First-principles data

## orthorhombic bismuth metasilicate (space group Cmc2_1)
evGW0@r²SCAN results
calculated band gap: 4.0 eV

## InGaAl2Sb4 (space group P-4m2), at 1 GPa
DFT-r2SCAN results
remark: doubtful: the pseudopotential, basis or grid may have caused an error
lowest optical phonon at the zone centre (negative if imaginary): 41.80 cm⁻¹

## ZrPtPd2 (space group Cmcm)
MACE-MPA-0 (machine-learned potential) results
bulk modulus: 189 GPa

## Tl3VSe4 (space group I-43m), +3% biaxial strain in the (111) plane
HISS results
calculated smallest direct gap: 2.543 eV

## TaVGe2Si2 (space group Amm2)
DFT (LDA) results
volume: 14 Å³ per atom

## β-tin (space group I4_1/amd), -2.4% uniaxial strain along [100]
DFT-r2SCAN results
remark: without LO-TO splitting
highest zone-center phonon frequency: 126 cm⁻¹
experimental value: unstrained Sn (β-Sn, I41/amd): highest zone-centre phonon = 132.5 cm⁻¹ (Γ5 mode, neutron scattering)

## ordered MgPb2S2.5Se0.5 (space group Pmm2)
MACE-MPA-0 (machine-learned potential) results
lowest optical phonon at the zone centre (negative if imaginary): -126.2 cm⁻¹

## CsRb2TeF (space group P4/mmm)
DFT (LDA) results
calculated smallest direct gap: 1.818 eV

## NbRu5 (space group P-62m)
DFT-PBEsol results
lowest optical phonon at the zone centre (negative if imaginary): 162.1 cm⁻¹
resistivity from phonons at 300 K (in the basal plane): 30.38 μΩ cm
resistivity from phonons at 300 K (along c): 19.63 μΩ cm
electron-phonon coupling constant λ: 0.619
electrons' mean free path at 300 K: 3.389 nm

## Sr2MnO3 (space group Immm), +1% uniaxial strain along [010]
AM05 results
density of states within about 0.2 eV of the Fermi level: 0.176 states/eV per atom
spin polarisation near the Fermi level: -31.54 %
largest spin moment on one atom: 3.273 μB

## CrFe5Ir2N2 (space group I4/mmm)
DFT (LDA) results
remark: doubtful: it includes the strain energy of another functional's geometry
formation energy: -0.3 eV per atom

## RbFeSe2 (space group C2/c)
GAM results
formation energy: -0.6 eV per atom

## SrSnF6 (space group Fm-3m)
DFT (LDA) results
Poisson's ratio (Hill average): 0.346

## ScNb2B6 (space group P6/mmm)
MS2 results
remark: doubtful: it includes the strain energy of another functional's geometry
formation energy: -0.9 eV per atom

## ordered AlAs0.5Sb0.5 (space group R3m)
DFT (LDA) results
lowest optical phonon at the zone centre (negative if imaginary): 57.67 cm⁻¹

## Sc3Al3PNO6 (space group Cm)
DFT-PBEsol results
remark: doubtful: the cell and its end members may not have kept one structure
energy of mixing from Sc3Al3N2O6 and Sc3Al3P2O6 in the C2/m structure: 29.21 meV/atom